Computed values

the gas-phase insertion VOCl3 + SiCl2 → VO(SiCl3)Cl2 by ωB97X-D3(BJ) (remark: a species has a lower, rearranged form) => V-Cl distance (broken bond, in the product) 3.64 Å, V-Cl Mayer bond order (broken bond, in the product) 0.04, V-Si distance (new bond in the product) 2.43 Å, V-Si Mayer bond order (new bond in the product) 0.88, Si-Cl distance (new bond in the product) 2.02 Å, Si-Cl Mayer bond order (new bond in the product) 1.24